First-principles data

Calculations on the (101) surface of CsNb(PO4)2 [C2/m, no. 12] (top layer O, then O and 2 O, from the bulk band edges) with HSE06 yield an E_vac − E_VBM of 8.78 eV.